Ge/Ga₀.₈₇₅Al₀.₁₂₅As interface (substrate: GaAs(110)); HSE06 with spin–orbit coupling (remark: this method failed a lab check: barrier for electrons); CBO (Ga0.875Al0.125As relative to Ge) 0.0553 eV
β-Al₀.₂₅In₀.₂₅Ga₁.₅O₃/β-Al₁.₂₅In₀.₂₅Ga₀.₅O₃ interface (substrate: β-Al₀.₂₅In₀.₂₅Ga₁.₅O₃(001)); a dielectric-dependent hybrid with spin–orbit coupling (remark: this method failed a lab check: barrier for holes); VBO (β-Al₀.₂₅In₀.₂₅Ga₁.₅O₃ relative to β-Al₁.₂₅In₀.₂₅Ga₀.₅O₃) 0.273 eV
Fm-3m LiF(100) on P213 ZrOS(100), fit 2; r2SCAN+rVV10 with HSE06 band edges; VBO (LiF relative to ZrOS) -4.62 eV; CBO (LiF relative to ZrOS) 3.74 eV
P63mc CdS(10-10) on P63/mmc MoTe2(0001); r2SCAN+rVV10 with HSE06 band edges; VBO (CdS relative to MoTe₂) -1.16 eV; CBO (CdS relative to MoTe₂) -0.179 eV; vs lab value: the interface of MoTe2 with CdS: valence band offset 0.9 eV (MoTe2's edge is the higher, CdS(0001) film on MoTe2(0001), photoemission)
Pnma Co2Si(001) on Pmn21 Cu3AsS4(010); r2SCAN+rVV10; d_min (film–substrate) 2.13 angstrom; interface dipole Δ -0.155 eV
ThNi₂RuBe₂(100) (space group No. 65), no spin; r2SCAN meta-GGA; surface energy γ 2.34 J/m2
R3̄m Bi₂Se₃(0001)/Pnma Bi₂S₃(100) interface; r2SCAN+rVV10 with HSE06 band edges; VBO (Bi₂Se₃ relative to Bi₂S₃) 0.269 eV; CBO (Bi₂Se₃ relative to Bi₂S₃) -1.14 eV
I4/mmm NbGa3(001) on Fm-3m SrO(100), fit 2; r2SCAN+rVV10 with HSE06 band edges (remark: this method failed a lab check: a barrier's change between two metals on one substrate); electron barrier height 1.32 eV; hole barrier height 3.45 eV